Simulation summary

At the rev-vdW-DF2 level, Hf2ZrTiCl16 [P1] shows a mixing enthalpy with respect to P-1 HfZrCl8 and P-1 HfTiCl8 of 0.596 meV/atom.